Compound; Space group; Method; Result; experiment
Ni4PtGaAs; P4/mmm, No. 123; GGA-PBEsol; "ρ_calc 10.84 g/cm^3; density of states at the Fermi level 0.15 per eV per atom"; -
CsMnBi; P4/nmm; r²SCAN+rVV10; "ρ_calc 6.25 g/cm^3; decomposition energy (negative if stable) -35 meV atom⁻¹; cohesive energy Ec 2.66 eV atom⁻¹"; -
RhIrS3; P2/c, No. 13; r²SCAN; "ρ_calc 8.23 g/cm^3; decomposition energy (negative if stable) -3 meV atom⁻¹; cohesive energy Ec 4.85 eV atom⁻¹"; -
zinc-blende lithium iodide; -; r²SCAN+rVV10; "ρ_calc 3.46 g/cm^3; decomposition energy (negative if stable) -936 meV atom⁻¹; cohesive energy Ec 2.90 eV atom⁻¹"; LiI (Fm-3m): density = 4.06 g/cm³ (activated scintillator), cohesive energy = 536.62 kJ/mol (298.15 K, atomisation enthalpy at 298 K)
BiRhO; P4/nmm; GGA-PBE; "ρ_calc 10.46 g/cm^3; decomposition energy (negative if stable) 471 meV atom⁻¹; cohesive energy Ec 4.02 eV atom⁻¹; density of states at the Fermi level 0.75 per eV per atom"; -
ZnIn2Te4; I-4; r²SCAN+rVV10; "ρ_calc 5.72 g/cm^3; decomposition energy (negative if stable) -17 meV atom⁻¹; cohesive energy Ec 2.90 eV atom⁻¹"; density = 5.83 g/cm³ (defect chalcopyrite)
BaPb2V2O8; R-3m, No. 166; r²SCAN; "ρ_calc 6.73 g/cm^3; decomposition energy (negative if stable) 11 meV atom⁻¹; cohesive energy Ec 5.48 eV atom⁻¹"; -
BaPb2F6; P-3m1, No. 164; r²SCAN; "ρ_calc 6.78 g/cm^3; decomposition energy (negative if stable) 6 meV atom⁻¹; cohesive energy Ec 4.53 eV atom⁻¹"; -
SrB6 (strontium boride); Pm-3m, No. 221; r²SCAN; "ρ_calc 3.44 g/cm^3; decomposition energy (negative if stable) -254 meV atom⁻¹; cohesive energy Ec 6.09 eV atom⁻¹; density of states at the Fermi level 0.01 per eV per atom"; density = 3.39 g/cm³
PtGa2; Cmce; r²SCAN+rVV10; "ρ_calc 11.09 g/cm^3; cohesive energy Ec 4.62 eV atom⁻¹; density of states at the Fermi level 0.364 per eV per atom"; -
B2 IrAl; Pm-3m; r²SCAN; "ρ_calc 13.54 g/cm^3; decomposition energy (negative if stable) -130 meV atom⁻¹; density of states at the Fermi level 0.19 per eV per atom"; density = 13.709 g/cm³ (X-ray)
zirconium sulfocarbide MAX phase; -; r²SCAN; "ρ_calc 6.06 g/cm^3; cohesive energy Ec 7.04 eV atom⁻¹; density of states at the Fermi level 0.18 per eV per atom"; density = 6.2 g/cm³